Crystal & Symmetry & System & Functional & Remark & Result \\
\hline
zinc-blende BN & - & $\mathrm{Mn_{B}}$ defect, charge -1, spin 5/2, about Td symmetry, nucleus: B with 4 N at 1.56 to 1.57 Å, 4.44 Å from the atom with the most spin, mean of 12 alike & r²SCAN on HSE06 geometries & - & quadrupole coupling eQVzz/h of ¹¹B 0.08 MHz; net spin on the atom (in its Voronoi cell) 0.000 electrons \\
HfSiO4 & I41/amd & B on Si's site next to B on Si's site, charge -1, spin 1/2, about C1 symmetry, nucleus: B with 4 O at 1.44 to 1.63 Å, part of the defect, 1.63 Å from the atom with the most spin & HSE06 & this charge is never the stable one & quadrupole coupling eQVzz/h of ¹¹B 1.81 MHz; field-gradient asymmetry η 0.15; net spin on the atom (in its Voronoi cell) -0.014 electrons; net s spin on the atom (in its PAW sphere) -0.003 electrons; net p spin on the atom (in its PAW sphere) -0.011 electrons \\
diamond (C) & - & ($\mathrm{B_{C}}$ + $\mathrm{S_{C}}$) complex, charge 0, spin 1/2, about Cs symmetry, nucleus: B with 3 C at 1.55 to 1.56 Å and 1 S at 1.72 Å, part of the defect, 1.72 Å from the atom with the most spin & HSE06 & - & quadrupole coupling eQVzz/h of ¹¹B 1.98 MHz; field-gradient asymmetry η 0.07; net spin on the atom (in its Voronoi cell) 0.006 electrons; net s spin on the atom (in its PAW sphere) -0.002 electrons; net p spin on the atom (in its PAW sphere) -0.009 electrons \\
zinc-blende SiC & - & ($\mathrm{B_{Si}}$ + $\mathrm{V_{Si}}$) complex, 3C polytype, charge -1, spin 1, about Cs symmetry, nucleus: B with 4 C at 1.66 to 1.79 Å, part of the defect, 4.96 Å from the atom with the most spin & DD-PBE0 on HSE06 geometries & the ground state is unsure; may be spin-contaminated; the sign means little, as η is near 1 & quadrupole coupling eQVzz/h of ¹¹B -0.55 MHz \\